Calculated properties

1. a parallel bilayer of WSi2N4 midway between AbBcBbA BcCaCcB and AbBcBbA CaAbAaC stacking, at +4% biaxial strain, sites lettered from the bottom, anions in capitals: r2SCAN+rVV10 (remark: not checked against measurements) energy relative to AbBcBbA BcCaCcB stacking 17.43 meV per unit cell, interlayer spacing between the facing atomic planes 3.073 Å